[PBEsol] Y3InAg2 (P-3m1): density ρ = 6.936 g/cm³, mean nearest-neighbour distance = 3.075 Å, lattice parameter a = 5.107 Å, c = 6.331 Å, average distance from Ag to its 8 nearest neighbors = 3.131 Å, average distance from In to its 8 nearest neighbors = 3.179 Å